Computed values

DFT (r2SCAN) predicts that the (104) facet of Pt₄InSn (Amm2) has a surface formation energy of 1.06 J/m^2. r2SCAN+rVV10 with HSE06 band edges gives eulytine-type Bi₄Ge₃O₁₂ (110) contacted by CaF2-type NiSi₂ (110) (remark: this method failed a lab check: a barrier's change between two metals on one substrate) an electron Schottky barrier of 1.97 eV and a hole Schottky barrier of 2.61 eV. r2SCAN+rVV10 gives the cubic BaTe (100)/orthorhombic GeSe (001) interface a work of separation of 0.300 J/m^2, a d_min (film–substrate) of 2.90 Å and an interface dipole barrier of -0.499 eV. r2SCAN+rVV10 with HSE06 band edges gives γ-Li₃PO₄ (100) deposited on tetragonal PtS (110) a valence band step from the substrate to the film of -3.39 eV and a conduction band step from the substrate to the film of 3.01 eV.